{"compound": "Hf1 O2", "space_group": "Pca2_1", "system": "nearest-neighbor Ti_Hf–Zr_Hf pair, charge +1, spin 1/2, about C1 symmetry, nucleus: Hf with 7 O at 2.09 to 2.23 Å, 2.14 Å from the atom with the most spin", "method": "HSE06", "remark": "hardly checked against measurements for such a metal; a lower, rearranged state exists; the electron may be partly the host's own; the isotropic part lacks core polarization", "smallest-magnitude principal value of the ¹⁷⁷Hf hyperfine tensor [MHz]": -16.8, "¹⁷⁷Hf principal hyperfine coupling constant (middle by magnitude) [MHz]": -17.0, "largest-magnitude principal value of the ¹⁷⁷Hf hyperfine tensor [MHz]": -18.7}
{"compound": "Hf1 O4 Si1", "space_group": "I4_1/amd", "system": "nearest-neighbor Al_Si–La_Hf pair, charge -1, spin 1/2, about C1 symmetry, nucleus: Hf with 8 O at 2.05 to 2.30 Å, 2.05 Å from the atom with the most spin", "method": "HSE06", "remark": "the isotropic part lacks core polarization", "smallest-magnitude principal value of the ¹⁷⁷Hf hyperfine tensor [MHz]": -18.2, "¹⁷⁷Hf principal hyperfine coupling constant (middle by magnitude) [MHz]": -19.0, "largest-magnitude principal value of the ¹⁷⁷Hf hyperfine tensor [MHz]": -19.6}